DFT results

crystal  symmetry  system  functional  result
AlN  P6_3mc  aluminum recoil atom, wurtzite structure, bonded to 4 N, 192-atom cell at 0 K, kicked about 3° off [000-1], 69° from pointing at a bonded neighbour, on a line that passes 0.2 Å from the N atom 3.1 Å ahead, one trajectory after a recoil of 106 eV  r2SCAN molecular dynamics  PKA displacement magnitude Δr(t = 3.27 fs) 0.90 Å; PKA displacement magnitude Δr(t = 4.93 fs) 1.34 Å; PKA displacement magnitude Δr(t = 7.05 fs) 1.88 Å; PKA displacement magnitude Δr(t = 10.8 fs) 2.45 Å; PKA displacement magnitude Δr(t = 16.19 fs) 2.76 Å; PKA displacement magnitude Δr(t = 23.91 fs) 3.09 Å
InP  F-43m  recoiling In atom, bonded to 4 P, 144-atom cell at 0 K, kicked about 3° off [111], 3° from pointing at a bonded neighbour, on a line that passes 0.1 Å from the P atom 2.5 Å ahead, one trajectory after a recoil of 11.9 eV  r2SCAN molecular dynamics  PKA displacement magnitude Δr(t = 73.28 fs) 1.80 Å; PKA displacement magnitude Δr(t = 114.93 fs) 2.27 Å; PKA displacement magnitude Δr(t = 167.11 fs) 2.70 Å; PKA displacement magnitude Δr(t = 250.59 fs) 3.27 Å; PKA displacement magnitude Δr(t = 375.81 fs) 3.79 Å; PKA displacement magnitude Δr(t = 558.42 fs) 3.73 Å
AlAs  F-43m  aluminum recoil atom, bonded to 4 As, 144-atom cell at 0 K, kicked along [-1 -0.72 0.65], 11° from pointing at a bonded neighbour, on a line that passes 0.5 Å from the As atom 2.4 Å ahead, one trajectory after a recoil of 22.6 eV  r2SCAN molecular dynamics  PKA displacement magnitude Δr(t = 37.59 fs) 1.08 Å; PKA displacement magnitude Δr(t = 54.05 fs) 0.83 Å; PKA displacement magnitude Δr(t = 81.35 fs) 1.19 Å; PKA displacement magnitude Δr(t = 123.89 fs) 2.29 Å; PKA displacement magnitude Δr(t = 182.15 fs) 2.88 Å; PKA displacement magnitude Δr(t = 272.01 fs) 2.18 Å
GaSb  F-43m  antimony recoil atom, bonded to 4 Ga, 144-atom cell at 0 K, kicked about 3° off [-1-1-1], 3° from pointing at a bonded neighbour, on a line that passes 0.1 Å from the Ga atom 2.6 Å ahead, one trajectory after a recoil of 8.29 eV  r2SCAN molecular dynamics  PKA displacement magnitude Δr(t = 78.62 fs) 0.94 Å; PKA displacement magnitude Δr(t = 116.84 fs) 0.74 Å; PKA displacement magnitude Δr(t = 172.91 fs) 0.66 Å; PKA displacement magnitude Δr(t = 255.41 fs) 0.39 Å; PKA displacement magnitude Δr(t = 382.91 fs) 0.14 Å; PKA displacement magnitude Δr(t = 577.91 fs) 0.20 Å
GaP  F-43m  phosphorus recoil atom, bonded to 4 Ga, 144-atom cell at 0 K, kicked along [-0.08 -1 -0.75], 33° from pointing at a bonded neighbour, on a line that passes 0.6 Å from the P atom 3.8 Å ahead, one trajectory after a recoil of 20.6 eV  r2SCAN molecular dynamics  PKA displacement magnitude Δr(t = 4 fs) 0.45 Å; PKA displacement magnitude Δr(t = 5.03 fs) 0.56 Å; PKA displacement magnitude Δr(t = 8.32 fs) 0.89 Å; PKA displacement magnitude Δr(t = 12.14 fs) 1.21 Å; PKA displacement magnitude Δr(t = 17.69 fs) 1.60 Å; PKA displacement magnitude Δr(t = 26.01 fs) 2.17 Å
Sb2Te3  -  antimony recoil atom, tetradymite structure, bonded to 6 Te, 140-atom cell at 0 K, at r2SCAN+rVV10's lattice, kicked along [-1 0.39 0.61 0.14], 19° from pointing at a bonded neighbour, on a line that passes 1.0 Å from the Te atom 2.8 Å ahead, one trajectory after a recoil of 20.6 eV  r2SCAN molecular dynamics  PKA displacement magnitude Δr(t = 859.51 fs) 3.76 Å; PKA displacement magnitude Δr(t = 1294.51 fs) 3.10 Å